Q: What does r²SCAN give for Pb substituting for Al (Pb_Al) (next to 6 Al and 8 Ru) in Al4 Cu1 Ru3 (Pmmm) (1 in every 16 substituted)?
A: The lattice parameter a is 3.078 Å, the cell parameter along the b axis is 4.169 Å, the c-axis lattice parameter is 8.396 Å, the doped-site bond distance d_avg, averaged over the 14 nearest neighbours is 2.833 Å and the change in average atomic volume is 2.375 %.

Q: What does r²SCAN give for SrYSb (I4/mmm)?
A: The lattice parameter a is 4.834 Å and the c-axis lattice parameter is 17.25 Å.

Q: What does r²SCAN give for Cu substituting for Mg in Mg2ScPd2 (P-3m1) (1 in 12)?
A: The lattice parameter a is 4.509 Å, the c-axis lattice parameter is 5.452 Å, the doped-site bond distance d_avg, averaged over the 11 nearest neighbours is 2.901 Å and the change in average atomic volume is -1.389 %.

Q: What does r²SCAN give for Mg substituting for Ti in Ti3Sn (Pm-3m) (1 in 24)?
A: The lattice parameter a is 4.162 Å, the doped-site bond distance d_avg, averaged over the 12 nearest neighbours is 2.978 Å and the change in average atomic volume is 0.520 %.

Q: What does r²SCAN give for Cr substituting for Sn (Cr_Sn) in kesterite CZTSe (dopant: Cr, 12.5%)?
A: The lattice parameter a is 5.681 Å, the c-axis lattice parameter is 11.35 Å, the doped-site bond distance d_avg, averaged over the 4 nearest neighbours is 2.414 Å and the change in average atomic volume is -0.925 %.

Q: What does r²SCAN give for Se2 Te5 Zn7 (Cm)?
A: The lattice parameter a is 7.341 Å, the cell parameter along the b axis is 4.238 Å and the c-axis lattice parameter is 24.31 Å.

Task: estimate the PBEsol result for Cu substituting for Co (Cu_Co) (site 3 of 5) in Co5 Pd3 (R3m) (dopant: Cu, 20%).
Answer: lattice parameter a 2.610 Å, c-axis lattice parameter 50.22 Å, doped-site bond distance d_avg, averaged over the 12 nearest neighbours 2.562 Å and change in average atomic volume 1.139 %

Task: estimate the r²SCAN result for a Sn substitutional (Sn_Ge) (site 1 of 2) in germanium-III (1 in every 48 substituted).
Answer: lattice parameter a 5.967 Å, c-axis lattice parameter 7.136 Å, doped-site bond distance d_avg, averaged over the 4 nearest neighbours 2.626 Å and change in average atomic volume 0.928 %

Task: estimate the r2SCAN+D3(BJ) result for In substituting for Hf (In_Hf) (site 2 of 4) in Hf4 S1 Se1 Te6 (Pm) (dopant: In, 25%).
Answer: lattice parameter a 6.613 Å, cell parameter along the b axis 3.884 Å, doped-site bond distance d_avg, averaged over the 6 nearest neighbours 2.926 Å and change in average atomic volume 2.434 %

Q: What does r²SCAN give for V5As3 (C2/c)?
A: The lattice parameter a is 10.62 Å, the cell parameter along the b axis is 9.427 Å and the c-axis lattice parameter is 4.879 Å.

Q: What does r2SCAN+rVV10 give for Sb substituting for Zr (Sb_Zr) in Te4 Ti1 Zr1 (P2/m) (1 in every 4 substituted)?
A: The lattice parameter a is 6.584 Å, the cell parameter along the b axis is 3.941 Å, the c-axis lattice parameter is 6.842 Å, the doped-site bond distance d_avg, averaged over the 6 nearest neighbours is 2.979 Å and the change in average atomic volume is 1.735 %.

Q: What does r²SCAN give for C substituting for N (C_N) in Br1 I1 N2 Sr4 (R-3m) (1 in every 8 substituted)?
A: The lattice parameter a is 4.004 Å, the c-axis lattice parameter is 45.15 Å, the doped-site bond distance d_avg, averaged over the 6 nearest neighbours is 2.719 Å and the change in average atomic volume is 1.329 %.